DFT (r2SCAN) predicts that hexagonal SrSnSi3O9 (P-6c2) has a field gradient Vzz (Si) of 2.50 ×10²¹ V/m² and a field gradient's asymmetry (Si) of 0.63.
DFT (r2SCAN) gives Zr3Fe8Ir (R3m) a plasma frequency of 2.48 eV, a rms Fermi velocity of 2.17 ×10⁵ m/s, a resistivity times mean free path of 19.5 ×10⁻¹⁶ Ω m², a lowest plasma frequency of 1.89 eV, a highest plasma frequency of 2.73 eV and a resistivity times mean free path along best axis of 16.5 ×10⁻¹⁶ Ω m².
DFT (r2SCAN) predicts that triclinic CuNiSe2 (P-1) has a permittivity at 633 nm (ε1) of -4.1 and a permittivity at 633 nm (ε2) of 11.
r²SCAN shifted to the HSE06 gap gives CsTeF5 (Pnma) a refractive index at 589 nm (along a) of 1.50, a refractive index at 589 nm (along b) of 1.58 and a refractive index at 589 nm (along c) of 1.57.
DFT (r2SCAN) gives orthorhombic ordered SrGa2.5Al1.5 (Ibam) a colour CIELAB (L*) of 81, a colour CIELAB (a*) of 1, a colour CIELAB (b*) of -4 and a colour CIELAB (C*) of 4.
hybrid DFT (HSE06) predicts that RbCmTe4 (P4/nbm) has a calculated least direct gap of 0.98 eV and a calculated band gap with spin-orbit coupling of 0.73 eV.
DFT (r2SCAN) gives La3CoPt (P21/c) a calculated band gap with spin-orbit coupling of 0.00 eV.
DFT (r2SCAN) predicts that monoclinic La3Zn4Ga2 (C2/m) has a field gradient Vzz (Ga) of 3.76 ×10²¹ V/m², a field gradient's asymmetry (Ga) of 0.10, a quadrupole coupling size (Ga) of 15.5 MHz and a highest NQR line (Ga) of 7.78 MHz.
DFT (r2SCAN) predicts that orthorhombic Y4Ru3Pt (Pmmm) has a reflectance (450 nm) of 38 %, a reflectance (550 nm) of 45 %, a reflectance (633 nm) of 54 % and a reflectance (650 nm) of 56 %.
r²SCAN+rVV10 gives cubic Ti4SnTe8 (F-43m) a log moment slope with log volume of 0.41 and a hydrostatic bulk modulus of 44.1 GPa.
r²SCAN+U shifted to the HSE06 gap gives monoclinic MnP2O8 (C2/c) an onset of direct absorption at 1 per μm of 3.42 eV, a calculated onset above band gap of 0.06 eV, an onset of direct absorption at 10 per μm of 3.64 eV, a direct absorption at 589 nm of 0.00 per μm and an efficiency of an ideal solar cell 0.5 μm thick by direct absorption of 1.6 %.
DFT (r2SCAN) predicts that Rh2PtIn3 (P-3m1) has an energy of formation of -0.48 eV/atom.